Calculations on Na<sub>3</sub>TeO<sub>3</sub>F<sub>3</sub> (space group R3) with r2SCAN yield a formation enthalpy of -2.10 eV/atom. Calculations on CoAlPaO<sub>6</sub> (space group P312) with r2SCAN+U yield a m<sub>e</sub>* of 14.00 mₑ.